gaseous MoCl(OEt)⁺, cation of: chloro(ethoxo)molybdenum by ωB97M-V//ωB97X-D3(BJ) => lowest-energy spin multiplicity 4
gaseous TiMeF⁻, doublet, anion of: fluoro(methyl)titanium by PBE0-D3(BJ)//ωB97X-D3(BJ) => electronic energy of the quartet relative to the doublet 0.13 eV
clean W(110) vs. a-Si3N4 bearing 4.3 NH2/nm² and 4.3 NH/nm², initial uptake of MoOF4 after the inhibitor acetylacetone (enol) (100 Pa; a layer with a one-molecule gap in each cell wherever it stays), under 10 Pa of precursor by transition-state theory on r2SCAN+rVV10 (no better than guessing on published processes) (remark: this method missed its lab check on sticking probabilities; first steps on ideal surfaces, not a film's selectivity; one patch of a glass that a learned potential made; the slab has a lower form; this approach missed its lab check on selectivity; uptake on W(110) may be too high) => log10 of the uptake rate ratio of W(110) to Si3N4 at 250 °C 0.0, log10 of the uptake rate ratio of W(110) to Si3N4 at 400 °C 0.0, log10 of the uptake rate ratio of W(110) to Si3N4 at 550 °C 8.0
Hf0.5Zr0.5O2:Ga (Pca2₁, 12.5% cation-site substitution, 3.12% of O sites vacant for charge balance), single-domain (111) epitaxial film at 0% in-plane biaxial strain, single Hf14Zr14Ga4O62 SQS, 1 ∥ long axis, 3 ∥ polarization defined relative to the fluorite phase by DFT-r2SCAN (remark: not checked against measurements; the polar phase is strongly distorted) => piezoelectric tensor element e33 -1.24 C m⁻², piezoelectric tensor element e31 -1.70 C m⁻², piezoelectric tensor element e32 -1.53 C m⁻², piezoelectric tensor element e15 -0.18 C m⁻², piezoelectric tensor element e24 0.54 C m⁻²
the 180° domain wall on (010) in polar orthorhombic (Pca21) Hf0.5Zr0.5O2, with the tetragonal pattern reversed and the polar layers in register, which is locally Pbca, cations ordered in planes that alternate along c by r2SCAN+rVV10 (remark: not checked against measurements) => calculated E_gap (of a single domain, on the supercell's k-mesh) 4.51 eV, calculated E_gap (with the walls, on the supercell's k-mesh) 4.46 eV, valence-band offset relative to a single domain -0.01 eV, conduction-band edge shift relative to a single domain -0.06 eV
a-InGaZnO4, O atom (bonded to 1 In, 1 Ga and 1 Zn; 3.11 Å from the defect) at interstitial H (charge -1; as H on metal; nearest metals In at 1.8 Å, In at 1.9 Å, Ga at 3.1 Å, Ga at 3.2 Å and Zn at 3.4 Å) by DFT-r2SCAN (remark: such values missed their lab check; a learned potential made the glass; usually not the lowest form at this charge; includes a lasting rearrangement of the glass) => ¹⁷O quadrupolar coupling constant C_Q 5.06 MHz, η (EFG) 0.48
amorphous oxide with a metal composition of In:Ga:Zn = 5:1:6, O atom (bonded to 3 In and 1 Zn at 1.94 to 2.25 Å), undefected host, quenched structure no. 3 by HSE06 on r2SCAN geometries (remark: such values missed their lab check; a learned potential made the glass; the sign means little, as η is near 1) => ¹⁷O quadrupolar coupling constant C_Q -1.97 MHz
diamond cubic silicon, tin on a lattice site neighboring a nitrogen interstitial defect, charge +1, atom: Si with 1 N at 1.75 Å, 3 Si at 2.32 to 2.59 Å and 1 Sn at 2.71 Å, 1.8 Å from the defect by r2SCAN ΔSCF (remark: such values missed their lab check; one k-point can split like atoms by about 0.3 eV; the frozen core may make Si's shifts 10 to 20% too large) => E_B(Si 2p) − E_B(Si 2p, perfect crystal) 1.20 eV, initial-state term of ΔE_B(Si 2p) (defective minus perfect crystal) 1.14 eV, final-state term of the Si 2p CLS (referenced to the defect-free bulk) 0.06 eV
tetragonal ZrNi2Si2 in I4/mmm, #139 by LAK (remark: not checked against measurements) => combined area of the spin-up and spin-down Fermi surfaces 31.3 Å⁻², ⟨v_F⟩ 5.54 ×10⁵ m/s, g(E_F), electronic density of states per atom at the Fermi level 0.519 states/(eV atom)
amorphous indium zinc oxide with an atomic In:Zn ratio of 2:1, O atom (bonded to 3 In and 1 Zn; 3.61 Å from the defect) at interstitial H (charge -1; as H on metal; nearest metals Zn at 1.6 Å, In at 2.1 Å, In at 3.1 Å, In at 3.6 Å and Zn at 3.6 Å) by HSE06 on r2SCAN geometries (remark: such values missed their lab check; a learned potential made the glass; usually not the lowest form at this charge) => ¹⁷O quadrupolar coupling constant C_Q 3.59 MHz
Si0.5Ge0.5(100)-(2×1), with one H on each dimer atom, then modified (H replaced by F: 6.5 per nm²), recoil ejection of SiF3 from the surface, outward momentum normal to the surface imparted to the entire SiF3 moiety, attached via 1 Si–Ge bond with its Si lying 0.98 Å beneath the topmost atom, 1.22 nm² simulation cell, 0 K by DFT-r2SCAN (remark: Bader's method divides the host's own bonds unreliably) => QTAIM charge of the kicked Si atom prior to the kick 2.53 e, pre-recoil average Bader net charge of the germanium atoms bonded to it -0.15 e
the gas-phase dissociative ionization e⁻ + BH2(NCO) → BH2 + NCO⁺ + 2 e⁻ by CCSD(T)//ωB97X-D3(BJ) (remark: not checked against measurements) => minimum energy thermochemically required for the reaction at 0 K 17.55 eV
gaseous InMe2(iPr) by PBE0-D3(BJ) => d_min(In-C), central atom to ligand 2.167 Å, largest In-C separation between central In and a ligand C 2.191 Å, IAO charge on the central In 0.97 e, Bader charge of the central In atom 1.22 e
intermediate in the aqueous cleavage of the B-N bond of B(OH)2-NHBH2 (a cluster model of boron nitride) by F⁻, 3 further explicit waters, etchant at 1 mol/L, associative path; at this point: adduct by B3LYP-D4/C-PCM => r(B–N_leaving) 1.529 Å, B-F bond length (entering group) 1.476 Å, ∠(new bond, bond to LG) 108 °
a shorted capacitor of polar (Pca21) Hf0.5Zr0.5O2 (001) between NbN(001) electrodes, 8 cation planes thick, ordered alloy, rock-salt NbN strained to fit the film, abrupt single-domain model, polarization counted from cubic fluorite, planes counted from the interface that the polarization points away from by r2SCAN+rVV10 (remark: not checked against measurements; the electrode is strained by up to 6.6%; the film became distorted at an interface) => layer-projected DOS at the Fermi energy, cation layer 7 0.0089 per eV per cation, layer-projected DOS at the Fermi energy, cation layer 8 0.097 per eV per cation
rhombohedral bismuth telluride, chromium interstitial defect by r2SCAN+rVV10 => Bader charge on Cr for defect charge state q = +3 1.03 e, Bader charge on Cr for defect charge state q = +2 0.96 e, Bader charge on Cr for defect charge state q = +1 0.83 e
SiOC(CF3)(CHC(CF3)(O))/Ru(0001) by rev-vdW-DF2 => max. C-F bond length (adsorbate) 1.38 Å
tetragonal Hf2Cd in I4/mmm, #139, relaxed using the r2SCAN functional by r2SCAN+SOC + Boltzmann transport with a constant mean free path (remark: the same calculation in r2SCAN missed its lab check) => effective carrier density derived from the magnitude of the averaged Hall coefficient at 295 K 1.22 ×10²² cm⁻³, Hall mobility μ_H at 295 K per nanometer of mean free path 2.92 cm2/V·s
one Au atom on free-standing pristine graphene, at 6% biaxial tension by r2SCAN+rVV10 (remark: not checked against measurements) => barrier to cross the sheet from its landing position 7.70 eV
the gas-phase dissociation ScBr2(NH2) → ScBr2 + NH2 by PBE0-D3(BJ)//ωB97X-D3(BJ) (remark: not checked against measurements) => bond dissociation energy (BDE) at 0 K 4.30 eV
Ta in P42/mnm, interstitial Cu by DFT-r2SCAN (remark: not checked against measurements) => solution energy of Cu relative to bulk Cu 2.45 eV
bare Cu(111), reaction HfCp(NMe2)3 → Hf(C5H5)(NMe2)2* + NMe2* (HfCp(NMe2)3 = (cyclopentadienyl)tris(dimethylamido)hafnium) at a full inhibitor layer of butyl(dimethylamino)dimethylsilane (bound by SiMe2(nBu)(NMe2) → SiC8H20N* + ½ H2; 1.3 per nm²), less one molecule per cell,, 1.48 nm² cell, gas at 10 Pa by transition-state theory on rev-vdW-DF2//r2SCAN+rVV10 (remark: not checked against measurements; the inhibitors move aside, over an unknown barrier; the product can fall back, so it assumes a further step that takes 1 s; with estimated vibrations) => common logarithm of the net per-site reaction rate in s⁻¹ at 150 °C, competition from other reactions ignored -8.2, common logarithm of the net per-site reaction rate in s⁻¹ at 250 °C, competition from other reactions ignored -9.9, common logarithm of the net per-site reaction rate in s⁻¹ at 350 °C, competition from other reactions ignored -11.1
Ta_4 cluster on the clean TiN(100) surface, lowest-energy structure found, unreacted with the surface by DFT-PBEsol (remark: the same calculation in r2SCAN+rVV10 missed its lab check) => energy per atom to break the cluster up completely into isolated adatoms on the surface 2.35 eV, adatom detachment energy (one atom, final state an isolated adatom) 4.23 eV, energy per atom relative to the bulk metal 1.85 eV, E_b = (E_slab + n E_atom − E_cluster/slab)/n 7.08 eV, E_2 + E_2 − E_N (adsorbed clusters, N the total number of atoms) 3.81 eV
zinc-blende aluminum arsenide in F-43m, #216, aluminum-site beryllium, charge -1, Td symmetry, local vibrational mode: the only one, 3-fold degenerate by RPBE at r2SCAN's lattice => ω_harm (64-site cell, 1 k-point) 473 cm^-1